MgGe2O5 (space group P-1), N substituting for O, site 2i at 0.41 0.2 0.0
functional: HSE
remark: further charges may be stable
transition level (+1/+3) above Ev: 0.96 eV
transition level (+1/+3) below Ec: 3.70 eV
donor level (0/+1) above Ev: 1.93 eV
donor level (0/+1) below Ec: 2.73 eV
acceptor level (-1/0) above Ev: 2.46 eV
acceptor level (-1/0) below Ec: 2.20 eV

VCr3Al2C2(10-10) (space group P3m1), outermost layer Al (out of VCrAl), subsurface 2 Cr (out of Cr2Al) and 2 C
functional: r²SCAN
WF: 4.6 eV